First-principles data

Hf0.5Zr0.5O2 in space group Pca2₁ (No. 29), (111) layer under equibiaxial strain of +1%, one Hf16Zr16O64 special quasi-random cell, domain-wall-free switching through Pbcm with oxygen displaced across the cation layers by LDA (remark: not checked against measurements) -> switching barrier 161.3 meV per formula unit, spontaneous polarization (half the charge switched along c) 68.0 μC/cm²